First-principles data

Crystal & Space group & Functional & Remark & Theoretical bandgap [eV] \\
\hline
F$_2$IY & P$\bar{3}$m1 & HSE06 & - & 3.62 \\
Cl$_6$LuTm & C2 & HSE06 & 4f levels left out & 6.42 \\
B$_2$N$_2$SnZr$_4$ & R3m & r2SCAN & - & 0.00 \\
C$_4$Ti$_3$W & P6$_3$mc & r2SCAN & - & 0.00 \\